Computed values

Compound, Symmetry, Case, Functional, Formation energy [eV]
Sn2Pd, Fm-3m, "neutral vacancy on the Pd sublattice, supercell size: 24 atoms, chemical potential limit: Sn-rich", PET-OMat-S (machine-learned potential), 0.31